Computed values

(111) surface of silicon with one H atop every top-layer Si atom, etch step (*Si)Si(OH)3 + H2O(g) → *SiH + Si(OH)4(g) (H2O breaking the last Si-Si back bond), 1.15 nm² slab cell
functional: HSE06-D3(BJ)//r2SCAN+rVV10
remark: r2SCAN+rVV10 missed its lab check on barriers; the reference surface relaxed to a lower form
activation barrier relative to the adsorbed state: 1.36 eV
TS energy relative to separated reactants: 0.90 eV
activation energy of the reverse reaction, measured from the adsorbed products: 1.84 eV

surface reaction AlH2F_ads → AlH2_ads + F_ads on IrAl(110), Al/Ir termination
functional: harmonic transition-state theory on r2SCAN+rVV10//rev-vdW-DF2
remark: the same calculation in rev-vdW-DF2 missed its lab check on barriers; the saddle has no imaginary mode on a rigid slab
log10 of the reactive uptake coefficient per gas-surface collision at T = 300 °C: 0.0

octafluorocyclobutane adsorbed on Si0.5Ge0.5(100)-(2×1), with one Cl on each dimer atom, molecular adsorption, coverage 0.82 nm⁻²
functional: r2SCAN+rVV10
remark: one random arrangement of the alloy
shortest adsorbate-surface F(ads)···Cl(surf) contact (non-bonded): 3.17 Å

Hf0.5Zr0.5O2:(Al,Ta) in the polar Pca2₁ phase, on 12.5% and 12.5% of cation sites respectively, σ = 0, single SQS configuration, Hf12Zr12Al4Ta4O64
functional: r2SCAN+rVV10
average Born effective charge of Al: 3.38 e
average Born effective charge of Hf: 5.25 e
average Born effective charge of Zr: 5.29 e
average Born effective charge of Ta: 6.15 e
average Born effective charge of O: -2.57 e

gaseous CoF
functional: r2SCAN-D4//PBE0-D3(BJ)
energy of the quintet relative to the triplet: 18.8 kJ/mol

hexagonal lanthanum oxide in No. 164, oxygen self-interstitial, charge -1, spin 1/2, about C2h symmetry, nucleus: O with 4 La at 2.35 to 2.41 Å and 1 O at 2.47 Å, 2.47 Å from the atom with the most spin, mean of 2 alike
functional: PBEsol on HSE06 geometries
remark: this charge is never the stable one
isotropic ¹⁷O hyperfine constant A_iso: -15.2 MHz
uniaxial hyperfine constant b of the oxygen-17 nucleus (A∥ = a + 2b): -22.6 MHz
electric quadrupole interaction constant eQV_zz/h of O-17: -1.18 MHz
site spin magnetisation (Voronoi-cell integration): 0.142 electrons

short-circuited CoSi2/o-Hf0.5Zr0.5O2/CoSi2 heterostructure (polar Pca2_1 phase, Si-terminated electrodes, all layers (001)-oriented), cation-ordered alloy, 6 cation planes thick, fluorite-structured CoSi2 coherently strained to the film, sharp interfaces, no domain walls, polarization with respect to cubic fluorite
functional: PBEsol with a finer k-mesh on r2SCAN+rVV10 geometries
remark: the same calculation in r2SCAN+rVV10 missed its lab check; the electrode is strained by up to 5.1%; the film is so thin that its interfaces distort its middle; includes any change in the interface's bonding
change in electron Schottky barrier height on polarization reversal (P away from minus toward the electrode): 0.05 eV

an O vacancy near the interface of amorphous HfO2 on amorphous In3GaZn2O8, 2.8 Å into the amorphous In3GaZn2O8 from interface 2, total charge +1, reaction: H in the O vacancy → the vacancy + H on a nearby anion
functional: r²SCAN
remark: one path at one site in one model; the reactants have a lower arrangement; the products have a lower arrangement; only H's modes are counted; not checked against measurements
ZPE(TS) − ZPE(initial state), H isotope: -0.055 eV
change in forward barrier height due to zero-point energy, deuterated: -0.039 eV
ZPVE correction to the reverse reaction barrier with H: -0.201 eV
zero-point energy correction to the reverse barrier for deuterium: -0.143 eV
zero-point energy contribution to ΔE of reaction, with hydrogen: 0.147 eV
ZPE correction to ΔE_rxn with D in place of H: 0.104 eV

hydroxylated (-111) face of monoclinic-phase HfO2 bearing 2.3 terminal and 2.3 bridging OH groups per square nanometer, F atom (bonded to C; one of 2 alike) of intact adsorbed CHF3, adsorbed at a surface density of 0.76 × 10¹⁴ per cm²
functional: r2SCAN ΔSCF on r2SCAN+rVV10 geometries
remark: not checked against measurements
ΔBE(F 1s) vs. F bonded to C in CHF3(g): -0.84 eV
F 1s BE shift, initial-state part (reference: F bonded to C in gas-phase CHF3): 0.33 eV
F 1s final-state shift (screening part only) vs. C-bonded F in CHF3(g): -1.17 eV

the gas-phase dissociation CH2=CMeCOOMe⁻ → CH3C(CH2)CO⁻ + OCH3, parent molecule: methyl methacrylate
functional: ωB97M-V//ωB97X-D3(BJ)
remark: not checked against measurements; a ground state's spin is unsure; the ion is at best metastable
E_diss at 0 K: 3.51 eV

first intermediate in the aqueous oxidation of the Si-Sn bond of Si(OH)3-SnH3 (a cluster model of SiGeSn) by peracetic acid, 3 further explicit waters, etchant at 1 mol/L, multistep oxidation; at this point: adduct
functional: B3LYP-D4/C-PCM
d(Si–Sn) for the bond to the leaving group: 2.752 Å

non-crystalline InGaZnO4, Zn atom (with a share of the trapped electrons; neighbours O at 1.87 and 2.07 Å; H at 2.20 Å; nearest metal Ga at 2.32 Å; 1.87 Å from the defect) at an O vacancy holding one H (charge -1; as H on metal; the missing O was bonded to 1 Ga and 2 Zn; nearest metals Zn at 1.9 Å, Ga at 2.0 Å, Zn at 2.1 Å, Ga at 2.6 Å and Zn at 2.9 Å)
functional: r²SCAN
remark: a learned potential made the glass; metals trap two of the electrons, and in HSE06 such forms are almost never as stable as charge +1; includes a lasting rearrangement of the glass
number of s electrons gained within the atom's sphere on introducing the defect: 0.12

perovskite BaTiO3 with 4 Ti replaced by Sn in a supercell of 8 formula units, single SQS, fully relaxed, space group Cc, pseudocubic a ≤ b ≤ c
functional: LDA
remark: not checked against measurements; includes local shifts around the defects
average a-axis polar displacement of titanium atoms: 0.052 Å
average polar shift of Ti in the b direction: 0.063 Å
site-averaged Ti polar displacement δ_c: 0.063 Å

the gas-phase ion-pair formation e⁻ + BCl(AsH3) → BCl⁻ + AsH3⁺ + e⁻
functional: PBE0-D3(BJ)//ωB97X-D3(BJ)
remark: not checked against measurements; the neutral has a lower form
thermodynamic threshold energy at 0 K: 9.67 eV

Ge–O bond cleavage in GeF3-OSiH3 (a cluster model of SiGe oxide) by HF and H3O⁺ in aqueous solution, microsolvated by 3 additional H2O, c(preassociated etchant) = 1 mol/L, associative path
functional: r2SCAN-D4/SMD//B3LYP-D4
remark: this method missed its lab check; the vibrations don't confirm a saddle
free energy of the Ge–O bond-breaking transition state TS4 relative to the isolated reactants at 25 °C: 5.5 kJ mol⁻¹

bare Mo(110), ordered monolayer of the thiol C12H10S (R-SH → RS* + ½ H2, R = biphenyl-4-yl), 3.58 molecules per nm², 1 per cell
functional: optB88-vdW on rev-vdW-DF2 geometries
remark: this kind of calculation missed its lab check; such changes were mostly too negative; noisy by about 0.05 eV
coating-induced work function change: -1.18 eV